When H loss from Mo(N(CH<sub>3</sub>)<sub>2</sub>)4* to give Mo(CH<sub>3</sub>NCH<sub>2</sub>)(N(CH<sub>3</sub>)<sub>2</sub>)3* and H* on Mo(110) in the presence of 14.3 Al adatoms per nm² (A = 1.75 nm²) is calculated with RPBE//rev-vdW-DF2 (remark: the barrier may be too high, as the path starts above the reactants' lowest state; it binds differently on the clean surface), the change in transition-state energy from the clean surface, with both energies relative to the gas is 1.38 eV.

When the H<sub>2</sub>O* → OH* + H* step on ruthenium(10-15) carrying 2.4 preadsorbed N,N'-dimethylacetamidinate (Me-amd) ligands per nm² (1.69 nm² cell, Me-amd: N,N'-dimethylacetamidinate) is calculated with optB88-vdW//rev-vdW-DF2 (remark: the same calculation in rev-vdW-DF2 missed its lab check on clean surfaces' barriers; the clean surface's cell may differ in width), the change in transition-state energy from the clean surface, with both energies relative to the gas is 0.32 eV.

We ran r²SCAN+rVV10//rev-vdW-DF2 on the reaction cyclo[CCCHCHCHCH]* → cyclo[CCCCHCHCH]* + H* on Si-terminated tetragonal WSi2(112) precovered with 14.5 Si per nm² (A = 1.24 nm²) (remark: the same calculation in rev-vdW-DF2 missed its lab check on clean surfaces' barriers; the barrier may be far too high, as the path may not begin at the reactant's lowest pose; the surface itself rearranges; the search may have missed a lower arrangement of the layer) and found that its change in transition-state energy from the clean surface, with both energies relative to the gas is 0.02 eV.

We ran r²SCAN+rVV10//rev-vdW-DF2 on the reaction HCOOH* → HCO* + OH* on Ir(111) precovered with 1.9 (MeCp) per nm² (A = 1.61 nm²) (remark: the same calculation in rev-vdW-DF2 missed its lab check on clean surfaces' barriers; the clean surface's cell may differ in width) and found that its change in transition-state energy from the clean surface, with both energies relative to the gas is 0.05 eV.

When the reaction Si3H8* → SiH3SiH2SiH2* + H* on Si-terminated tetragonal MoSi2(112) precovered with 3.6 (Cp) per nm² (A = 1.65 nm²) is calculated with r²SCAN+rVV10//rev-vdW-DF2 (remark: the same calculation in rev-vdW-DF2 missed its lab check on clean surfaces' barriers; the layer rearranges into a higher form than its reference, and a lower one may exist; the search may have missed a lower arrangement of the layer; the clean surface's cell may differ in width; it binds differently on the clean surface), the change in transition-state energy from the clean surface, with both energies relative to the gas is 0.88 eV.

When the reaction Ti(CH<sub>3</sub>CH(CH<sub>3</sub>)O)4* → Ti(CH<sub>3</sub>CH(CH<sub>3</sub>)O)3* + CH<sub>3</sub>CH(CH<sub>3</sub>)O* on Si-terminated C54-TiSi<sub>2</sub>(111) precovered with 13.2 H per nm² (A = 1.82 nm²) is calculated with rev-vdW-DF2 (remark: this method missed its lab check on clean surfaces' barriers; the layer has a lower arrangement that the search missed; the saddle has no imaginary mode on a rigid slab; the surface itself rearranges; the search may have missed a lower arrangement of the layer; may include a further rebuilding of the surface; it binds differently on the clean surface), the change in transition-state energy from the clean surface, with both energies relative to the gas is 0.03 eV.

We ran rev-vdW-DF2 on SiH<sub>3</sub>Cl* dissociating to SiH<sub>3</sub>* + Cl* on Co/Si-terminated CoSi(100) at 3.2 Me-amd/nm² (1.56 nm² cell, Me-amd: N,N'-dimethylacetamidinate) (remark: this method missed its lab check on clean surfaces' barriers; the layer has a lower arrangement that the search missed; the clean surface's cell may differ in width) and found that its change in transition-state energy from the clean surface, with both energies relative to the gas is 1.24 eV.

We ran optB88-vdW//rev-vdW-DF2 on the reaction NiCp2* → Ni(cyclo[CCHCHCHCH])(Cp)* + H* on Ni/Si-terminated NiSi(111) precovered with 7.8 Ni per nm² (A = 1.54 nm²) (remark: the same calculation in rev-vdW-DF2 missed its lab check on clean surfaces' barriers; the barrier may be far too high, as the path may not begin at the reactant's lowest pose; it binds differently on the clean surface) and found that its change in transition-state energy from the clean surface, with both energies relative to the gas is -1.02 eV.